DFT results

crystal  symmetry  case  theory  remark  result
KAl<sub>2</sub>SbO<sub>6</sub>  #8  -  r2SCAN+rVV10  -  net magnetic moment μ 0.00 μ_B/atom
Mn2SnBi  Pnma  -  r²SCAN  -  density 8.07 g/cm³; energy of cohesion 3.01 eV per atom; electronic DOS g(E<sub>F</sub>) 0.33 per eV per atom
(1 0 7)-oriented MnFe<sub>2</sub>Al<sub>2</sub> surface  #107  -  r²SCAN  -  surface energy 1.90 J/m2
(10-10)-oriented GdFe<sub>3</sub>B<sub>2</sub> surface  #191  -  r²SCAN  -  surface energy 1.72 J/m2
FeScSb<sub>2</sub>O<sub>6</sub>  #14  -  r2SCAN+U+rVV10  -  mean atomic volume 14.0 Å³/atom
Mn<sub>3</sub>ZrS<sub>5</sub>  #12  -  r2SCAN+rVV10  -  net magnetic moment μ 0.00 μ_B/atom
W<sub>2</sub>RuSi<sub>3</sub>  #4  -  r²SCAN  -  mean atomic volume 13.9 Å³/atom
lithium iron(II) arsenate  #20  -  r2SCAN+U  -  incompressibility 46 GPa
LaBiO<sub>4</sub>  #15  -  r²SCAN  -  density 7.67 g/cm³; decomposition energy (negative if stable) 18 meV/atom; energy of cohesion 5.09 eV per atom
Ho<sub>3</sub>Fe<sub>11</sub>B<sub>4</sub>  #191  -  r²SCAN  4f levels left out  theoretical electronic band gap 0.00 eV
PbGe<sub>2</sub>O<sub>6</sub>  #150  -  r²SCAN  -  net magnetic moment μ 0.00 μ_B/atom
BiAl3Te3  C2221  -  r2SCAN+rVV10  -  shear modulus 20 GPa; elastic modulus (E) 51 GPa
Au2TaF3  Cm  -  r²SCAN  -  mean atomic volume 18.2 Å³/atom
RuO(NO<sub>3</sub>)<sub>2</sub>  #100  -  r2SCAN+rVV10  -  density 3.25 g/cm³; decomposition energy (negative if stable) -9 meV/atom; energy of cohesion 4.15 eV per atom
O3-type Na<sub>3</sub>BiNi<sub>2</sub>O<sub>6</sub>  -  -  r2SCAN+U  -  mean atomic volume 11.3 Å³/atom
NaFeO2  P213  (110) surface  r²SCAN  -  surface energy 0.85 J/m2